Calculated properties

At the r²SCAN+rVV10 level, amorphous Hf62Nb38 oxide (remark: a learned potential made the glass) shows a mean Born charge (Hf) of 5.16 e, a mean Born charge (Nb) of 5.86 e and a mean Born charge (O) of -2.49 e.
According to r²SCAN+rVV10, amorphous Ta35Te65 oxide (remark: a learned potential made the glass) has a mean Born charge (O) of -2.35 e, a mean Born charge (Ta) of 6.34 e and a mean Born charge (Te) of 4.47 e.